Simulation summary

HSE06@PBE predicts that zinc indium selenide (Aem2, orthorhombic) has a calculated electronic band gap of 1.7 eV. In experiments on ZnIn2Se4 (thiogallate, I-4), the band gap is 1.74 eV (300 K, indirect, optical). Tersoff (force field) predicts that zinc-blende GeSi has a GH of 56.96 GPa, a modulus of elasticity (Hill average) of 140.1 GPa and an E − E(Cm) of 2.21 meV atom⁻¹.